Simulation summary

According to r²SCAN, tetragonal PbPd2Tb2 in No. 127 has a density of 10.91 g/cm³, an energy above competing phases of -43 meV/atom and a states at Fermi level of 0.53 per eV per atom.

At the r²SCAN level, CaZnO2 in R-3m shows a density of 4.94 g/cm³, an energy above competing phases of 102 meV/atom and a cohesive energy of 4.63 eV/atom.

According to r²SCAN+rVV10, orthorhombic NaCl·H2O in No. 51 has a density of 1.85 g/cm³, an energy above competing phases of 14 meV/atom and a cohesive energy of 3.48 eV/atom.

At the r²SCAN level, tetragonal Pt2Gd3Ca2Sb in No. 121 shows a density of 8.25 g/cm³, an energy above competing phases of 78 meV/atom, a cohesive energy of 4.76 eV/atom and a states at Fermi level of 0.60 per eV per atom.

At the r²SCAN level, FeSb2 in Pnnm shows a density of 7.84 g/cm³, an energy above competing phases of 72 meV/atom, a cohesive energy of 3.18 eV/atom and a states at Fermi level of 0.20 per eV per atom. Measurements on it find a density of 8.27 g/cm³ (marcasite, from X-ray cell).

At the optB86b-vdW level, tetragonal ZrBi2O4Cl2 in No. 139 shows a density of 7.34 g/cm³ and an energy above competing phases of 57 meV/atom.

According to BEEF-vdW, monoclinic AlRu2Th2 in No. 15 has a density of 10.51 g/cm³ and a states at Fermi level of 0.86 per eV per atom.

According to vdW-DF-cx, monoclinic PdLi2Cl6 in No. 12 has a density of 2.88 g/cm³ and an energy above competing phases of -48 meV/atom.